ThBi2(100) surface in #129, 9.0 Å thick by r²SCAN → surface energy 0.9 J/m2
WCr2Si6(001) surface in #21, 19.2 Å thick by SevenNet-0 (machine-learned potential) → surface energy 1.5 J/m2
RuIrCo(11-20) surface in #156, 6.6 Å thick by LDA → surface energy 3.3 J/m2
InGaAsSb(11-20) surface in #160, 8.6 Å thick by CHGNet 0.3.0 (machine-learned potential) → surface energy 0.2 J/m2
ThAl2 in P6/mmm, (11-20) surface, 8.8 Å film by SevenNet-l3i5 (machine-learned potential) → surface energy 1.2 J/m2
ordered Ti0.5Zr0.5(100) surface in #59, 10.7 Å thick by PET-MAD-S 1.6 (machine-learned potential) → surface energy 1.8 J/m2
Ti5NbN6(100) surface in #12, 13.5 Å thick by PET-OMAD-S (machine-learned potential) → surface energy 2.8 J/m2
rutile SnO2(100) surface in #136, 9.7 Å thick by r²SCAN → surface energy 1.5 J/m2
Co2Cu(10-10) surface in #164, 8.5 Å thick by PBEsol → surface energy 2.6 J/m2
CuAu-type NaBi(110) surface, 4.8 Å thick by PET-OMAD-S (machine-learned potential) → surface energy 0.3 J/m2
ZrTaC2 in R-3m, (10-10) surface, 5.6 Å film by PBE (remark: doubtful: it includes the strain energy of another functional's geometry) → surface energy 3.6 J/m2
Pt(001) surface, 15.9 Å thick by SevenNet-l3i5 (machine-learned potential) → surface energy 1.6 J/m2; vs experimental value: Pt (Fm-3m): mean surface energy = 2.28 J/m² (solid at melting point)